Ta2Nb4MoC7 [R-3m, rhombohedral] by BEEF-vdW (remark: doubtful: it includes the strain energy of another functional's geometry) → formation enthalpy -0.5 eV atom⁻¹
Sn5Ge4Si7 [Pm] by MACE-MPA-0 (machine-learned potential) → formation enthalpy 0.1 eV atom⁻¹
Ag2CdSnTe2SSe [P1, triclinic] by HSE06 → formation enthalpy -0.4 eV atom⁻¹
ScTiSnN [P63mc, hexagonal] by PBEsol → formation enthalpy -1.3 eV atom⁻¹
Al2NP [Cm, monoclinic] by HSE06 → formation enthalpy -0.9 eV atom⁻¹
rubidium hexafluorobismuthate (RbBiF6) [R-3, rhombohedral] by r2SCAN+SOC → formation enthalpy -2.3 eV atom⁻¹
Sr2SnSbP [Cm, monoclinic] by PET-OMat-S (machine-learned potential) → formation enthalpy -0.8 eV atom⁻¹
Zr2Nb2Ru [R3m] by PET-OMAD-S (machine-learned potential) → formation enthalpy -0.2 eV atom⁻¹